MgRuRhSi (#216) by SCAN → volume 13 Å³/atom